DFT results

| crystal | case | theory | remark | result |
|---|---|---|---|---|
| substrate-free HfO2 film 6 cation layers thick, cut parallel to the (001) plane of the antipolar Pbca crystal | indexed on a 10.0 × 5.2 × 5.0 Å cell, with 2 H2O taken up on each face per 52 Å² cell | PBEsol on r2SCAN+rVV10 geometries | not checked against measurements | ΔE vs. bulk m-phase (P21/c) and free H2O at 0 K 237.7 meV per cation; parent bulk phase energy with the monoclinic (P21/c) bulk set to zero 42.3 meV per cation |
| substrate-free Hf0.5Zr0.5O2 film 5 cation layers thick, cut parallel to the (211) plane of the antipolar Pbca crystal | indexed on a 10.0 × 5.2 × 5.1 Å cell, Hf and Zr in alternate planes, with 8 H2O taken up on each face per 90 Å² cell | LDA on r2SCAN+rVV10 geometries | not checked against measurements | ΔE vs. bulk m-phase (P21/c) and free H2O at 0 K -165.3 meV per cation; parent bulk phase energy with the monoclinic (P21/c) bulk set to zero 26.8 meV per cation |
| m-ZrO2 (111) slab in vacuum (P21/c, 5 cation layers) | with 6 H2O taken up on each face per 49 Å² cell | one-shot HSE06 on r2SCAN+rVV10 orbitals and geometries | not checked against measurements | ΔE vs. bulk m-phase (P21/c) and free H2O at 0 K -136.4 meV per cation |